Calculated properties

1. orthorhombic CsF4Sc in Pmmn, #59: r2SCAN meta-GGA nearest neighbours (Sc–F) 1.97 Å, nearest neighbours (Cs–F) 3.04 Å